rhombohedral InAl4P5 (space group No. 160) / HSE06 hybrid DFT / heat of formation -0.64 eV per atom
orthorhombic B5N3As2 (space group No. 44) / r2SCAN meta-GGA / D(E) averaged from about 0.2 eV below to about 0.2 eV above EF 0.025 states/eV per atom / VRH shear modulus G 178.5 GPa / modulus of elasticity (Hill average) 419.6 GPa / polycrystalline Poisson's ratio ν (Hill average) 0.175 / longitudinal sound velocity vl (polycrystalline) 9.835 km s⁻¹ / polycrystalline transverse sound velocity 6.170 km s⁻¹
hexagonal Ba2Zn2SnAs (space group No. 187), lattice parameters set to Ba2Au2SnAs values / r2SCAN meta-GGA / D(E) averaged from about 0.2 eV below to about 0.2 eV above EF 0.715 states/eV per atom / direction-averaged Drude plasma frequency 2.960 eV / free-carrier plasma energy in the ab plane 3.550 eV / Drude plasma frequency for light polarized along c 1.035 eV / ⟨ρλ⟩ (orientational average) 21.91 10⁻¹⁶ Ω m² / basal-plane ρλ 15.73 10⁻¹⁶ Ω m²
hexacelsian (barium aluminum silicate) (space group No. 147) / HSE06+BSE / binding energy of the lowest Q = 0 exciton 1.043 eV / lowest optically allowed excitonic transition energy 5.836 eV / n_BSE(589 nm) 1.664 [lab value: BaAl2Si2O8 (celsian, C2/c): refractive index 1.59 (at 589 nm, mean over optical directions)]
orthorhombic Ba2AgMg (space group No. 38) / DFT (PBEsol) / heat of formation -0.12 eV per atom
hexagonal MgTi5 (space group No. 187), 5 GPa / HSE06 hybrid DFT / D(E) averaged from about 0.2 eV below to about 0.2 eV above EF 0.499 states/eV per atom
orthorhombic In2BN2P (space group No. 44) / r2SCAN meta-GGA (remark: doubtful: the gap is so narrow that the bands may be inverted) / electron effective mass 0.09 m0
tetragonal MnNi4 (space group No. 87) / r2SCAN meta-GGA / net spin moment 1.29 μ_B/atom [lab value: Ni0.8Mn0.2 (alloy): saturation moment per atom 0.43 μB (96 K, at elevated temperature, not extrapolated to 0 K, magnetization)]